Calculated properties

An O atom (bonded to 2 In, 1 Ga and 1 Zn; 2.31 Å from the defect) at an O vacancy (charge +2; the missing O was bonded to 2 In, 1 Ga and 1 Zn; nearest metals Zn at 1.9 Å, Ga at 2.0 Å, In at 2.3 Å, In at 3.1 Å and In at 3.6 Å) in underdense amorphous InGaZnO4 of density 5.24 g/cm³ was studied in LAK on r2SCAN geometries (remark: such values missed their lab check; a learned potential made the glass; includes a lasting rearrangement of the glass), where its NQCC C_Q for ¹⁷O equals -1.45 MHz.

Within LAK on r2SCAN geometries, an O atom (bonded to 1 In and 2 Ga; 3.91 Å from the defect) at an O vacancy holding one H (charge -1; as H on metal; the missing O was bonded to 1 In and 2 Ga; nearest metals Ga at 1.8 Å, Ga at 1.8 Å, In at 2.1 Å, Ga at 3.6 Å and Ga at 3.6 Å) in amorphous In-Ga-Zn oxide (In:Ga:Zn = 2:3:1) (remark: such values missed their lab check; a learned potential made the glass; it may ionize in a larger cell; metals trap two of the electrons, and in HSE06 such forms are almost never as stable as charge +1) is found to have a NQCC C_Q for ¹⁷O of 5.87 MHz.

Within LAK on r2SCAN geometries, an O atom (bonded to 1 In, 1 Ga and 1 Zn; 2.85 Å from the defect) at an O vacancy holding two H (charge 0; as two H on metals; the missing O was bonded to 2 Ga and 1 Zn; nearest metals Ga at 1.7 Å, Zn at 2.0 Å, Ga at 2.0 Å, Ga at 3.1 Å and In at 3.4 Å) in amorphous In-Ga-Zn oxide (In:Ga:Zn = 1:3:2) (remark: such values missed their lab check; a learned potential made the glass) is found to have a NQCC C_Q for ¹⁷O of 3.79 MHz.